Calculated properties

MnNi3Co (I4mm) | MEAM (force field) (remark: without LO-TO splitting) | highest zone-center phonon frequency: 298 cm⁻¹
Ga5CuRu4 (P4/mmm) | PBEsol+DMFT | largest lasting moment of a d shell in the paramagnet: 0.158 μB | largest instantaneous moment of a d shell: 1.461 μB | mass enhancement of the quasiparticles: 1.190